First-principles data

compound  space group  case  method  remark  result
clean Au(111)  -  ordered monolayer of the thiol C8H18S (R-SH → RS* + ½ H2, R = octyl), 4.58 molecules/nm², 1 per cell  BEEF-vdW on rev-vdW-DF2 geometries  this kind of calculation missed its lab check; without the metal adatoms that real thiolates bind; such changes were mostly too negative; without the herringbone reconstruction  change in work function after coating (Δφ) -1.22 eV
a-SiCN:H with 39 at.% H (modeled as Si36N22C28H54)  -  reaction Si-H + NH3 → Si-NH2 + H2 of one molecule with one Si-H bond, for one typical Si–H bond of length 1.47 Å, with Si bound to 1 H and 3 N and the departing H bound to 1 Si  r2SCAN+rVV10  not checked against measurements; the glass is a bond-switching model  energy of the pre-reaction complex relative to the gas-phase molecule and the bare glass -0.45 eV
gas-phase dissociative electron attachment e⁻ + AlH2(NHtBu) → AlH2⁻ + NHtBu  -  -  r2SCAN-D4//ωB97X-D3(BJ)  not checked against measurements  thermochemical threshold at 0 K 3.17 eV
interstitial O near the interfaces of HfO2 on an interfacial SiO2 layer on Si(110)  -  0.7 Å into the amorphous SiO2 from interface 3, the second interface of SiO2 with HfO2, bonded to 1 Hf + 1 O at charge 0, bonded to 3 Hf at charge -2  TASK  one site in one model; one charge is only metastable; a lower state of another sort isn't counted; the same calculation in HSE06 missed its lab check  ε(0/-1) − E_VBM, Si -1.90 eV
LaRu2P2  I4/mmm, No. 139  relaxed using the r2SCAN functional  PBEsol  -  a-axis ρ₀λ figure of merit in the constant-mean-free-path approximation 18.2 ×10⁻¹⁶ Ω m²; (ρ₀λ)_c, constant mean free path 8.75 ×10⁻¹⁶ Ω m²; resistivity-mean free path product ρλ in the constant-λ approximation (from the orientationally averaged conductivity) 13.4 ×10⁻¹⁶ Ω m²
an O vacancy in a stack of amorphous Al2O3 between Mo(110) electrodes  -  8.9 Å from the electrode's outer plane at interface 1, in the amorphous Al2O3, at a site bonded to 3 Al, 8.9×10¹³ per cm²  r²SCAN  one site in one model  defect charge q for the Fermi level at that of the electrode 0.00 e; number of electrons donated to the metal gate by the defect, Bader partitioning -0.04; shortest Al···Al distance across the vacancy site 2.67 Å
reaction MnOF2(g) + e⁻ → MnF2⁺(g) + O⁻(g) + e⁻  -  -  CCSD(T)//ωB97X-D3(BJ)  not checked against measurements; some of this molecule's thresholds have a large triples correction; spin-contaminated  thermochemical threshold at 0 K 12.57 eV
amorphous In-Zn oxide (In:Zn = 1:1)  -  In atom (bonded to 6 O at 2.11 to 2.38 Å), defect-free, quenched sample 3  r2SCAN with semicore states  such values missed their lab check, which had only other elements; a learned potential made the glass  ¹¹⁵In NMR quadrupolar coupling parameter C_Q -165 MHz
alpha-quartz SiO2  P3221  Y on Si's site, net spin 2 μB at charge +1 and 1 μB at charge 0  HSE06  it has rearranged away from the named sites; the same atoms are lower as another defect; such energies were too low in their lab check  vertical PL energy, conduction band electron captured by the defect at q = +1 4.98 eV; optical ionization energy (vertical) for hole detrapping from charge +1 2.84 eV
vacant O site in amorphous In–Zn oxide (In:Zn = 5:1)  -  N = 174 atoms, sample 4  HISS  a learned potential made the glass; not checked against measurements  depth of the thermodynamic transition level ε(+2/0) below the CBM, using the most stable site for each charge -0.37 eV
gaseous Mg(O2CH)2⁻  -  doublet, anion of: bis(formato)magnesium  ωB97X-D3(BJ)  the ion is at best metastable  shortest center-to-ligand Mg-O distance 2.114 Å; longest Mg–O distance from the central atom to a ligand 2.187 Å; minimum bond angle θ(O–Mg–O) 62 deg; largest oxygen–magnesium–oxygen bond angle 143 deg
the gas-phase ion-pair formation e⁻ + IrOCl2 → IrCl2⁺ + O⁻ + e⁻  -  -  PBE0-D3(BJ)//ωB97X-D3(BJ)  not checked against measurements  thermochemical threshold at 0 K 12.64 eV
B33 TiNi  Cmcm, No. 63  crystal structure from r2SCAN, cell edges a, c, b in order of increasing length  HSE06  -  Sharvin conductance per unit area through the (111) plane 0.385 ×10¹⁵ S/m²
O vacancy occupied by a single H atom in amorphous In-Ga-Zn-O (In:Ga:Zn = 3:1:1)  -  charge state +1, H bonded to Ga (1.67 Å) and In (2.06 Å), closest O 2.52 Å away from H  r²SCAN  a learned potential made the glass; this method's wavenumbers just missed their lab check  ω_max of H (harmonic) 1498 cm-1; Bader atomic charge of H -0.49 e
the gas-phase dissociative ionization e⁻ + TiCp2Cl → TiCpCl⁺ + Cp + 2 e⁻  -  -  ωB97M-V//ωB97X-D3(BJ)  not checked against measurements  thermochemical threshold at 0 K 10.36 eV
CuAu-type In0.5Ga0.5As  -  Cl interstitial defect (Cl_i), chemically ordered alloy, most stable configuration on the diffusion path  r²SCAN  a rival form or path lies close; not checked against measurements  algebraically smallest eigenvalue of P_ij, the elastic dipole tensor, in the +1 charge state with E_F at the valence-band edge (positive if the crystal expands) 5.5 eV; middle principal elastic dipole moment at charge +1, Fermi level at VBM (sign convention: positive expands the crystal) 6.3 eV; P_max(q = +1, E_F = E_VBM), largest eigenvalue of the elastic dipole tensor (positive = expansion) 20.3 eV
amorphous HfO2 between Pt(111) electrodes  -  Hf atom (bonded to 6 O at 2.04 to 2.32 Å and 1 Pt at 3.44 Å; 3.3 Å into the amorphous HfO2 from the electrode's outer plane) in a stack  r²SCAN  one small model of the interface; the stack has a lower, rebuilt form  ground-state QTAIM charge of Hf 2.67 e; electron gain on the core-hole atom in bands within about 1 eV of the Fermi level 0.16
the gas-phase reaction HfCl4 + Si(NH2)4 → Hf(NH2)Cl3 + SiCl(NH2)3  -  second reactant: a molecular model of an amino group; surface modeled: silicon nitride  PW6B95-D3(BJ)//ωB97X-D3(BJ)  not checked against measurements; the pair has a much lower bound form, so the molecule may stay on the site instead  enthalpy change of the reaction at 298 K 35.3 kJ mol⁻¹
gas-phase electron-impact dissociative ionization e + Al(OAc)2 → Al(OAc)⁺ + OAc + 2e  -  -  ωB97M-V//ωB97X-D3(BJ)  not checked against measurements  thermochemical threshold at 0 K 11.71 eV
reaction Al(C2H5)2(Cp)* → Al(C2H5)(Cp)* + C2H5* on Al-terminated Al3Ti(110)  -  -  RPBE//rev-vdW-DF2  this method puts whole depositions too far uphill  ΔE_rxn (species adsorbed separately) -0.47 eV
Ti(NEtMe)4 adsorbed on hydroxylated α-Al2O3(0001), with 15.3 bridging OH per nm²  -  coverage 0.73 per nm², intact  r2SCAN+rVV10  -  deformation energy of the surface 0.05 eV; adsorbate strain energy (distortion/interaction analysis) 0.17 eV; adsorbate-slab interaction energy, excluding deformation energies -1.23 eV; nonlocal vdW term of the adsorption energy -0.80 eV
Ca-doped, O-deficient tetragonal HfO2 (P42/nmc) with Ca on 6.25% of cation sites and compensating vacancies on 3.12% of O sites  -  epitaxial constraint: polar phase (001), biaxial strain +2%, orientation of lowest energy for this phase, 1 SQS, Hf30Ca2O62  r2SCAN+rVV10  the tetragonal cell is distorted, and is tetragonal only on average  average Bader charge of Ca 1.61 e; average Bader charge of Hf 2.73 e; average Bader charge of O -1.37 e
*CHCHC(O)CCHC → *CCHC(O)CCHC + *H over Mo(110)  -  -  rev-vdW-DF2  -  d(C–H) at the transition state for the bond being cleaved 1.53 Å; magnitude of the imaginary vibrational wavenumber at the saddle point, slab kept rigid 1104 cm-1; Bader charge on the adsorbate in the transition state (net) -3.09 e; zero-point vibrational energy correction to the forward reaction barrier -0.14 eV
TiSi2  Cmcm, No. 63  suspended (010)-oriented film, 0.9 nm in thickness,, 6-atomic-layer slab, Si-terminated on both sides, unrelaxed spacing of 1.99 Å to the subsurface Ti layer  r²SCAN  -  density of states at the Fermi level 0.621 states/(eV atom)
*H2O → *OH + *H over Ru(10-11)  -  -  RPBE//rev-vdW-DF2  -  forward activation barrier from the adsorbed reactant 0.87 eV; transition-state energy referenced to the vapour-phase reactant 0.61 eV
free-standing HfO2 slab (parent phase: monoclinic P21/c, orientation: (-101), cation layers: 8)  -  1 H2O adsorbed on each surface per 35 Å² cell  one-shot HSE06 on r2SCAN+rVV10 orbitals and geometries  not checked against measurements; sensitive to the arrangement of H; the k-mesh can miss a band edge  E_vac − E_VBM averaged over both surfaces 7.74 eV; depth of the conduction band minimum below the vacuum level, averaged over both faces 1.83 eV; calculated band gap E_g (counting any surface states) 5.9 eV
N-doped Pca2₁ Hf0.5Zr0.5O2 with N substituting on 3.12% of the anion sublattice and compensating O vacancies on 1.56% of O sites  -  ε_biax = +2%, (001) film, one Hf16Zr16O61N2 SQS, monodomain, axes: 1 long, 3 along P (P = 0 in fluorite)  r2SCAN+rVV10  not checked against measurements  elastic stiffness C11 283 GPa; elastic stiffness C22 371 GPa; elastic stiffness C33 367 GPa; elastic stiffness C23 114 GPa; elastic stiffness C13 82 GPa; elastic stiffness C12 89 GPa
a-SiOₓ (x = 1.5, Si44O66 model)  -  reaction Si-O + HF → Si-F + H-O of one molecule with one Si-O bond, attack on Si bonded to 4 O, cleaving one typical 1.64 Å bond to O that bridges 2 Si at 124°  transition-state theory on r2SCAN+rVV10  not checked against measurements; the glass is a bond-switching model; may be several orders of magnitude too high; the highest of 2 saddles; no tunnelling or back reaction  log10 rate coefficient (s⁻¹, molecule already at the bond, 25 °C) -13.0; common logarithm of the rate per bond in s⁻¹ at sorption equilibrium with 1 bar of gas at 25 °C -13.0
HfSiO4  I41/amd  N on O's site, charge 0, spin 1/2, about Cs symmetry, nucleus: O with 1 Si at 1.62 Å and 2 Hf at 2.11 to 2.28 Å, 2.85 Å from the atom with the most spin, mean of 2 alike  r2SCAN on HSE06 geometries  in a test radical the isotropic part was over 25% off the all-electron value  isotropic ¹⁷O hyperfine constant A_iso -2.90 MHz; oxygen-17 anisotropic hyperfine constant b, defined by A∥ = a + 2b -2.01 MHz
InGaZnO4  P2/m, No. 10  F–F complex (F_i–F_i), Ga and Zn ordered in rows, charge -1, spin 1/2, about Cs symmetry, nucleus: F with 1 Ga at 1.89 Å and 1 Zn at 1.99 Å, part of the defect, 2.61 Å from the atom with the most spin, mean of 2 alike  HSE06  this charge is never the stable one; in a test radical the isotropic part was over 25% off the all-electron value  ¹⁹F hyperfine A-tensor eigenvalue with the smallest absolute value 6.92 MHz; intermediate-magnitude principal value of the ¹⁹F hyperfine tensor -17.7 MHz; principal fluorine-19 hyperfine coupling of greatest magnitude -18.3 MHz; core-electron contribution A_1c to the ¹⁹F Fermi contact term -2.87 MHz
beta-Ga2O3  C2/m, No. 12  Ca dopant on a Ga site (Ca_Ga), 4i lattice site bonded to 6 O, mean bond length 2.00 Å, formation energies referenced to the elements in their standard phases  HSE06  a lower state may be missing; not checked against measurements  E_form (E_F at midgap) -0.18 eV; stable charge state q at midgap E_F -1 e; charge-state +1 formation energy (E_F at the VB maximum) 0.87 eV; charge-state 0 formation energy (E_F at the VB maximum) 1.21 eV; charge-state -1 formation energy (E_F at the VB maximum) 1.94 eV
interstitial O in amorphous In-Zn oxide (In:Zn = 1:2)  -  at a site where it rests at charge 0 as a peroxide ion, with O bonded to Zn at 2.00 Å, Zn at 2.07 Å, In at 2.24 Å, and O bonded to In at 2.19 Å, In at 2.51 Å  HSE06 (relaxed in HSE06)  a learned potential made the glass; not checked against measurements, and a related check on crystals missed; one site in one model; a lower form of another sort isn't counted  E_c − ε(0/-) 0.03 eV; E_c − ε(-/2-) 1.51 eV; ε(0/-) − E_v 2.16 eV; ε(-/2-) − E_v 0.69 eV